{"compound": "monoclinic HfO2", "space_group": "P21/c", "system": "Os on Hf's site, net spin 1 μB at charge -1 and 0 μB at charge -2", "method": "r²SCAN", "remark": "the host also self-traps holes; such energies were too low in their lab check", "vertical transition energy for radiative hole capture, initial charge state -2 [eV]": 2.72}
{"compound": "an isolated pair of neutral Sc and Zn atoms", "system": "lowest electronic state found, spin-unrestricted", "method": "scalar-relativistic r2SCAN", "N↑ − N↓ at 1.1 Å separation": 3, "N↑ − N↓ at 1.2 Å separation": 3, "N↑ − N↓ at 1.3 Å separation": 3, "N↑ − N↓ at 1.4 Å separation": 3, "N↑ − N↓ at 1.5 Å separation": 3, "N↑ − N↓ at 1.6 Å separation": 3}
{"compound": "bare ruthenium(0001)", "system": "reaction [C4H9S]* + Hf(OtBu)4 → OtBu* + [C4H9S]Hf(OtBu)3 (Hf(OtBu)4 = tetrakis(tert-butoxo)hafnium) at a full inhibitor layer of butanethiol (bound by BuSH → C4H9S* + ½ H2; 5.7 per nm²), less one molecule per cell,, 1.57 nm² cell, gas at 10 Pa", "method": "transition-state theory on optB88-vdW//r2SCAN+rVV10", "remark": "not checked against measurements; a surface atom is drawn up, over an unknown barrier; an inhibitor lifts off the surface, over an unknown barrier; from a constrained structure, not a true saddle; with estimated vibrations", "log10 of the rate constant from the adsorbed state in s⁻¹ at 250 °C": -46.7}
{"compound": "aqueous [Hf(NH3)(OH)4(H2O)]", "system": "distorted octahedral, singlet", "method": "ωB97M-V/SMD//B3LYP-D4 with no outer waters", "HOMO eigenvalue [eV]": -10.479, "E_LUMO (possibly a diffuse state) [eV]": 0.636, "implicit solvation energy [kJ/mol]": -195.3, "molecular dipole moment [D]": 15.33}
{"compound": "additional H atom in a-Ta4N5", "system": "in one cell, at the highest saddle of the easiest endless path, with nearby atoms N 1.35, Ta 1.91, Ta 2.03 Å away, without zero-point energy", "method": "PBEsol on rescaled r2SCAN geometries", "remark": "not checked against measurements; for H in metallic glasses such barriers are mostly above the measured ones; a learned potential made the glass", "permeation activation energy (per atom, referenced to gas-phase H2) [eV]": 1.07, "diffusion energy barrier [eV]": 1.67}
{"compound": "IGZO", "space_group": "P2/m, No. 10", "system": "Ag incorporated on the Ga sublattice, Ga and Zn ordered in rows, charge +1, spin 1/2, about Cs symmetry, nucleus: In with 6 O at 2.13 to 2.23 Å, 4.86 Å from the atom with the most spin, mean of 2 alike", "method": "r2SCAN on HSE06 geometries", "Voronoi atomic spin population ρ [electrons]": 0.000}
{"compound": "β-gallium oxide", "space_group": "C2/m, No. 12", "system": "As incorporated on the O sublattice, on the O site with 3 Ga neighbours at a mean 1.87 Å, net spin 1 μB at charge +2 and 0 μB at charge +1, in a metastable form at charge +2", "method": "r2SCAN + one-dimensional multiphonon theory with HSE06 coupling", "remark": "one charge is never the lowest (negative U); the carrier changes its orbital on the way; other routes probably dominate; depends on where the coupling is taken; such values missed their lab check badly, and real capture can be far faster", "direct multiphonon electron capture cross-section at room temperature, charge state +2 [cm²]": 3.6e-20}
{"compound": "amorphous In-Ga mixed oxide with a molar In-to-Ga ratio of 3:1", "system": "O atom (neighbours In at 2.07 Å (which has 6 O), In at 2.23 Å (6 O), In at 2.34 Å (6 O), In at 2.60 Å (6 O)), defect-free, quenched sample 2, 1 eV broadening, energy scale calibrated to ZnO's measured peak", "method": "r2SCAN with a full core hole", "remark": "such values missed their lab check; a learned potential made the glass", "X-ray absorption onset E_onset at the O K edge (0.25 Mb criterion) [eV]": 530.75, "E_centroid (O K-edge XAS, 528–548 eV) [eV]": 537.82, "position of the 1st of 2 absorption peaks at the O K edge [eV]": 532.3, "O K-edge absorption peak energy (2nd of 2 peaks) [eV]": 538.2}